Calculated properties

Task: estimate the MEAM (force field) result for Al2Mg [Fd-3m, No. 227] (+0.75% biaxial strain in the (001) plane).
Answer: volume 19.1 Å³ per atom

Task: estimate the PET-OMat-S (machine-learned potential) result for Ga2MoSc [Pmm2, No. 25] (+2% biaxial strain in the (001) plane).
Answer: volume 17.8 Å³ per atom

Q: What does r2SCAN meta-GGA give for Ta2ZrC3 [P2_1/m, No. 11] (+0.5% uniaxial strain along [001])?
A: The volume is 11.7 Å³ per atom.

Task: estimate the PET-OMat-S (machine-learned potential) result for AuCu3Ge4 [P2/m] (+1.5% uniaxial strain along [100]).
Answer: volume 17.1 Å³ per atom